DFT results

According to r²SCAN+rVV10, Al(100) on CuAlTe2(001), lattice match 3 has a shortest distance across the interface of 2.39 Å and an interfacial dipole energy of -0.932 eV.

At the r²SCAN+rVV10 level, Fm-3m Co(111) on F-43m CdTe(110) shows a shortest distance across the interface of 2.55 Å and an interfacial dipole energy of 0.857 eV.

According to r²SCAN+rVV10, Co2FeAl(110) on SrTiO3(110) has a shortest distance across the interface of 1.89 Å and an interfacial dipole energy of 0.840 eV.

According to r²SCAN+rVV10, P-6m2 ZrTe(10-11) on P63/mmc InSe(0001), fit 2 has a shortest distance across the interface of 2.67 Å and an interfacial dipole energy of -1.69 eV.

According to r²SCAN+rVV10, α-W(100) on BaGeO3(001) has a shortest distance across the interface of 1.96 Å and an interfacial dipole energy of 2.81 eV.

According to r²SCAN+rVV10, Pd(111) on Zn2PN3(100) has a shortest distance across the interface of 2.16 Å and an interfacial dipole energy of 0.938 eV.

At the r²SCAN+rVV10 level, Ta(110) on Bi4Si3O12(110) shows a shortest distance across the interface of 2.08 Å and an interfacial dipole energy of 0.920 eV.

According to r²SCAN+rVV10, Cu(100) on SrTiO3(100), lattice match 2 has a shortest distance across the interface of 2.01 Å and an interfacial dipole energy of 0.511 eV.

At the r²SCAN+rVV10 level, Cu(100) on Sr4As2O(001) shows a shortest distance across the interface of 2.50 Å and an interfacial dipole energy of 2.20 eV.

At the r²SCAN+rVV10 level, IrSi(011) on BaMoO4(101) shows a shortest distance across the interface of 1.76 Å and an interfacial dipole energy of 2.98 eV.

At the r²SCAN+rVV10 level, HfTe3(001) on TlI(111) shows a shortest distance across the interface of 3.55 Å and an interfacial dipole energy of -0.0939 eV.

At the r²SCAN+rVV10 level, CsN3(110) on Si(111), lattice match 2 shows a shortest distance across the interface of 3.82 Å.

At the r²SCAN+rVV10 level, TiAl3(101) on SnO2(101) shows a shortest distance across the interface of 1.75 Å and an interfacial dipole energy of -1.14 eV.

At the r²SCAN+rVV10 level, PtCoO2(11-20) on PbTe(100) shows a shortest distance across the interface of 2.43 Å and an interfacial dipole energy of 0.710 eV.

According to r²SCAN+rVV10, MoN(11-20) on rhombohedral MoS2(0001) has a shortest distance across the interface of 2.48 Å and an interfacial dipole energy of -0.712 eV.

At the r²SCAN+rVV10 level, Fm-3m Rh(111) on P-3m1 BaMg2As2(0001) shows a shortest distance across the interface of 2.47 Å and an interfacial dipole energy of 2.05 eV.

At the r²SCAN+rVV10 level, RuB2(001) on BaGeO3(001) shows a shortest distance across the interface of 2.20 Å and an interfacial dipole energy of 2.17 eV.

According to r²SCAN+rVV10, TiN(100) on Zr2N2S(0001) has a shortest distance across the interface of 2.08 Å and an interfacial dipole energy of -1.36 eV.

According to r²SCAN+rVV10, MoSi2(001) on AlSb(110) has a shortest distance across the interface of 2.46 Å and an interfacial dipole energy of -0.0890 eV.

At the r²SCAN+rVV10 level, Fm-3m Al(111) on P-3m1 SrMg2Bi2(0001) shows a shortest distance across the interface of 2.82 Å and an interfacial dipole energy of 0.632 eV.

According to r²SCAN+rVV10, Co2MnGe(110) on CuAlSe2(110) has a shortest distance across the interface of 2.38 Å and an interfacial dipole energy of 0.555 eV.

According to r²SCAN+rVV10, Fm-3m Cu(110) on R-3m NiBr2(0001) has a shortest distance across the interface of 2.52 Å and an interfacial dipole energy of -0.398 eV.

According to r²SCAN+rVV10, NiS(02-21) on BaTe(100) has a shortest distance across the interface of 2.55 Å and an interfacial dipole energy of 1.67 eV.

According to r²SCAN+rVV10, Pd(100) on BaSrTi2O6(110) [perovskite (100)] has a shortest distance across the interface of 2.14 Å and an interfacial dipole energy of 0.592 eV.